{"formula": "supported Ru_4 cluster on bare GaN(10-10)", "case": "most stable three-dimensional or standing geometry", "xc": "r2SCAN+rVV10", "remark": "its magnetic state differs between methods", "Σm_Hirshfeld over the cluster atoms (spin only) [μB]": 7.9}